Formula; Space group; Case; experimental value; Theory; Remark; Result
bixbyite In2O3; Ia-3; -; formation enthalpy -930.9 kJ/mol (298 K); DFT-PBEsol; -; formation energy from the elements -1.69 eV/atom
Mo₆C₅; C2/m; -; -; DFT-PBEsol; -; volume per atom 11.0 A^3/atom
In₃GaAs₄; R3m; point defect Zn_In (site 3 of 3), with 16.7% zinc; -; r²SCAN+D4; -; calculated ε(lowest unoccupied) − ε(highest occupied) 0.000 eV
MoSeTe; P-3m1; sheet, 3 layers; -; DFT-PBE; doubtful; electron affinity χ 3.68 eV
cubic BaSnO3; Pm-3m; Fe substituting for Sn, 25% Fe; -; LAK; -; "total spin magnetic moment of the cell 4 μ_B; maximum atom-resolved spin moment 3.657 μ_B"
platinum diselenide; -; point defect In_Pt in a sheet, with 8.33% indium; -; DFT-PBEsol; -; "thickness d from the bottommost to the topmost atom 2.768 Å; mean dopant-site bond length (CN = 6) 2.721 Å; change in the in-plane area per atom 0.650 %"
InGaP₂; P3m1; (112̄0) surface, d_slab = 4.0 Å; -; PBEsol+D3(BJ); doubtful: it includes the strain energy of another functional's geometry; surface energy per unit area 0.84 J m⁻²
Al2Ga2Te2SeS; -; sheet; -; revPBE+D3; doubtful; electron affinity χ 3.36 eV
tetragonal YBa₂Cu₃O₆; P4/mmm; (101) surface, d_slab = 11.1 Å; -; DFT-PBE; -; "mean NN distance 2.030 Å; slab thickness between the outermost nuclei 10.53 Å; smallest interatomic separation 1.743 Å"
B20 ruthenium monosilicide; -; point defect V_Si[0], supercell of 32 atoms; -; DFT-PBEsol; -; calculated ε(lowest unoccupied) − ε(highest occupied) 0.000 eV
SnGe₃Se₂Te₂; Cm; (010) surface, d_slab = 4.1 Å; -; DFT-PBEsol; -; electron affinity χ 3.95 eV
wurtzite MgTe; P63mc; (10-10) surface, 12.0 Å film; -; r²SCAN+D3(BJ); doubtful: it includes the strain energy of another functional's geometry; surface energy per unit area 0.44 J m⁻²
LiTiO₂; I4₁/amd; (001) surface, d_slab = 4.2 Å; -; r²SCAN+rVV10; doubtful; E_vac − E_F 2.18 eV
GeSb₂Se₂Te₂; R3m; -; -; r²SCAN+rVV10; -; calculated lowest direct bandgap 0.520 eV
Ni₂PtPd₃Si₃; Amm2; -; -; DFT-r2SCAN; -; volume per atom 13.4 A^3/atom
half-Heusler LiInSn; -; point defect Ge_In, 1 out of 8; -; PW91; -; near-Fermi-level density of states (DOS, window half-width ≈ 0.4 eV) 0.187 states/eV per atom